r²SCAN on HSE06 geometries run on monoclinic hafnium(IV) oxide in P2_1/c, No. 14, point defect Hg(Hf), charge -1, spin 1/2, about C1 symmetry, nucleus: O with 2 Hf at 2.06 to 2.08 Å and 1 Hg at 2.21 Å, with the most spin finished: ¹⁷O C_Q = -6.64 MHz, site spin magnetisation (Voronoi-cell integration) = 0.311 electrons
r²SCAN on HSE06 geometries run on monoclinic zirconium(IV) oxide in P2_1/c, No. 14, F(O)–Nb(Zr) complex, charge +1, spin 1/2, on the O site with 3 Zr at a mean 2.09 Å, about C1 symmetry, nucleus: O with 1 Nb at 1.99 Å and 2 Zr at 2.11 to 2.18 Å, 1.99 Å from the atom with the most spin finished: ¹⁷O C_Q = -1.43 MHz, site spin magnetisation (Voronoi-cell integration) = 0.017 electrons
r²SCAN on HSE06 geometries run on hexagonal lanthanum sesquioxide in P-3m1, No. 164, point defect Sc(La), charge -1, spin 1/2, about Cs symmetry, nucleus: O with 4 La at 2.32 to 2.43 Å, 2.34 Å from the atom with the most spin, mean of 2 alike (remark: the cell is far too small for this state) finished: ¹⁷O C_Q = 0.87 MHz, site spin magnetisation (Voronoi-cell integration) = 0.066 electrons
r²SCAN on HSE06 geometries run on zircon-type hafnium(IV) silicate, Ti(Hf)–V(Si) complex, charge -3, spin 1/2, about Cs symmetry, nucleus: O with 2 Hf at 1.92 to 1.97 Å, 2.6 Å from the atom with the most spin finished: ¹⁷O C_Q = 1.99 MHz, site spin magnetisation (Voronoi-cell integration) = 0.024 electrons